{"compound": "a shorted capacitor of tetragonal (P4mm) BaTiO3 (001) between TiC(001) electrodes", "system": "17 cation planes thick, ending in BaO, rock-salt TiC strained to fit the film, abrupt single-domain model, at the interface that the polarization points away from", "method": "r2SCAN+rVV10", "remark": "not checked against measurements; the electrode is strained by up to 8.2%", "interfacial separation (outermost film cations to first electrode plane) [angstrom]": 2.74, "buckling Δz of the first electrode plane [angstrom]": 1.03, "net Bader charge on the half of the electrode adjacent to the interface [e/nm²]": 1.22, "mean Bader charge on the outermost oxygen atoms of the film [e]": -1.34, "maximum O–cation rumpling at the film's termination (positive for O outward) [angstrom]": 0.30}
{"compound": "bare Cu(111) as against amorphous SiO2 with 4.1 × 10¹⁴ OH/cm²", "system": "initial uptake of (cyclopentadienyl)tris(dimethylamido)hafnium after the inhibitor acetylacetone (enol) (100 Pa; a full layer wherever it stays), precursor pressure of 10 Pa", "method": "transition-state theory on r2SCAN+rVV10 (no better than guessing on published processes)", "remark": "this method missed its lab check on sticking probabilities; first steps on ideal surfaces, not a film's selectivity; one patch of a glass that a learned potential made; the slab has a lower form; this approach missed its lab check on selectivity; uptake on Cu(111) is rough", "log10 of the uptake rate ratio of Cu(111) to SiO2 at 150 °C": -14.2, "log10 of the uptake rate ratio of Cu(111) to SiO2 at 250 °C": -12.7, "log10 of the uptake rate ratio of Cu(111) to SiO2 at 350 °C": -11.7}